Simulation summary

When Hg2MgTe4Zn (R3m) is calculated with optPBE-vdW (remark: doubtful: it includes the strain energy of another functional's geometry), the ΔHf is -0.2 eV/atom.

When C5Hf4W (R3m) is calculated with DFT (PBEsol), the ΔHf is -0.2 eV/atom.

We ran RPA@r²SCAN on NiTe2 (nickel ditelluride) (P63/mmc) and found that its ΔHf is -0.1 eV/atom. Experimentally, NiTe2 (P-3m1) has a formation enthalpy of -21 kcal/mol (298 K).

We ran r2SCAN meta-GGA on LaO8Ta2Y (P2) and found that its ΔHf is -3.6 eV/atom.

We ran r2SCAN meta-GGA on Ni4Sc3Zn2 (C2/m) and found that its ΔHf is -0.4 eV/atom.

We ran MS2 on AuGaSe2 (R-3m) (remark: doubtful: it includes the strain energy of another functional's geometry) and found that its ΔHf is -0.2 eV/atom.

When Cu3LaP2 (P-3m1) is calculated with DFT-LDA (remark: doubtful: it includes the strain energy of another functional's geometry), the ΔHf is -0.6 eV/atom.

When C6H6BIO2 (P-1) is calculated with rVV10, the ΔHf is -0.5 eV/atom.

We ran vdW-DF2 on Al3In4P6Sb (R3m) and found that its ΔHf is -0.4 eV/atom.

When Pt3S8Sn (P-3m1) is calculated with rev-vdW-DF2, the ΔHf is -0.5 eV/atom.

We ran SevenNet-0 (machine-learned potential) on FNbO3Tl2 (I4mm) and found that its ΔHf is -2.0 eV/atom.

When a sheet of AgF is calculated with DFT-LDA, the ΔHf is -0.9 eV/atom.